First-principles data

RPBE on rescaled PBEsol geometries gives the (10-10) surface plane of Co (cobalt) [P6_3/mmc] (unreconstructed, terrace termination with the short first interlayer spacing) (remark: not checked against measurements) a surface energy of 2.00 J/m2. Experimentally, Co (Fm-3m) has a mean surface energy of 2.282 J/m² (high temperature, near melting point). RPBE gives a single F adatom on Nb(100) (remark: not checked against measurements) an adsorption energy from the free atom (negative if bound) of -5.546 eV. HISS gives the complex formed by substitutional Si and a Ge vacancy (Si(Ge)–V(Ge)) in diamond-cubic germanium [Fd-3m] (net spin moment: 2 μB for charge -2, 1 μB for charge -3) (remark: the spin is unsure; the pair isn't bound at some charges; other motions may carry the capture; the carrier moves to other atoms on the way, and a lower barrier may exist; such barriers missed their lab check, and real ones can be far lower) a Marcus capture barrier (hole capture at charge -3) of 0.95 eV. RPBE ΔSCF on r2SCAN+rVV10 geometries predicts that a C atom (bonded to 2 H, N and C; one of 2 alike) of intact adsorbed HNEt2 on clean Ir(111) (coverage 0.98 × 10¹⁴ cm⁻²) (remark: not checked against measurements) has a core-level C 1s binding-energy shift (relative to C bonded to 2 H, N and C in gaseous HNEt2, after adding the adsorbate-free surface's work function) of -0.46 eV. HSE06 on r2SCAN geometries gives an H atom (neighbours Zn at 1.63 Å (which has 3 O), Zn at 1.89 Å (4 O), In at 2.13 Å (5 O); nearest O at 2.37 and 2.84 Å) at an O vacancy holding one H (charge -1; as H on metal; the missing O was bonded to 1 In and 2 Zn; nearest metals Zn at 1.8 Å, Zn at 2.0 Å, In at 2.1 Å, In at 3.3 Å and Ga at 3.4 Å) in amorphous In-Ga-Zn oxide (In:Ga:Zn = 3:1:2) (remark: such values missed their lab check, which had only other elements; a learned potential made the glass; it may ionize in a larger cell; metals trap two of the electrons, and in HSE06 such forms are almost never as stable as charge +1) a quadrupole coupling C_Q of ²H of 0.050 MHz and a field-gradient asymmetry η of 0.77. r²SCAN predicts that migration of the Ar interstitial in AlOs [Pm-3m] (highest saddle point for 3D diffusion, Ar coordinated by 3 Os and 2 Al, host Os displaced from lattice sites) has a Bader charge of Ar of -0.50 e and a Bader volume of Ar of 12.7 Å³. ωB97X-D3(BJ) gives the gas-phase ligand exchange RuH3Cl + SiH4 → RuH4 + SiH3Cl (remark: a species has a lower, rearranged form; a species is a high-lying singlet, not what would really form) a Ru-Cl distance (reacting bond in the first reactant) of 2.20 Å, a Ru-Cl Mayer bond order (reacting bond in the first reactant) of 1.07 and a Hirshfeld charge on the Ru in the first reactant of 0.36 e. rev-vdW-DF2//r2SCAN+rVV10 gives the ligand transfer F* + AlCl(CH3)2 → CH3* + AlFCl(CH3), which hands CH3 to a top Hf atom (originally bonded to 5 F and 3 O) on fluorinated monoclinic HfO2(-111), with 18.3 F per nm² (1.31 nm² cell) (remark: not checked against measurements; the starting site has a lower form; the surface is metastable, as it has a lower form) an energy of the most strongly bound state found (relative to the separated reactants) of -1.52 eV. HSE06-D3(BJ)//r2SCAN+rVV10 gives the reaction O-H* + SiMe4 → O-SiMe3* + CH4 (first ligand exchange) on α-cristobalite SiO2(101) with 4.9 single silanols per nm² (1.63 nm² cell) a lowest unoccupied level of the slab (after the step, with any gaseous product gone, relative to vacuum) of -1.21 eV. r2SCAN+rVV10 gives the reaction Zr* + 4 F* + 2 SiCl4(g) → Zr vacancy + ZrF2Cl2(g) + 2 SiFCl3(g) at a top Zr atom (originally bonded to 6 F; already out on the surface, 6.4 Å from its lattice site) on F-terminated m-ZrO2(-111) (18.0 F nm⁻²) (reconstructed surface, 1.33 nm² cell) (remark: this method missed its lab check on which materials etch; the surface has many rebuilt forms, and lower ones may exist; the surface is metastable, as it has a lower form) an overall reaction energy per atom removed of 1.84 eV. rev-vdW-DF2 gives the reaction Ru(Me-amd)2* → Ru(CH3NC(CH3)NCH2)(Me-amd)* + H* on Ru(10-15) (Me-amd: N,N'-dimethylacetamidinate) (remark: this method missed its lab check; the barrier may be far too high, as the path may not begin at the reactant's lowest pose) an activation barrier from the adsorbed reactant of 0.77 eV. TASK gives N on O's site near the interface of amorphous SiO2 on amorphous InGaZnO4 (2.5 Å into the amorphous InGaZnO4 from interface 1, at a site bonded to 1 Ga + 1 In + 1 Zn) (remark: one site in one model; a nearby site is lower; a lower state of another sort isn't counted; includes a wider rearrangement of the stack; not converged with the cell's size; an unsure charge correction; its depth differs with its charge; the same calculation in HSE06 missed its lab check) an effective correlation energy U (charge +4) of -1.15 eV.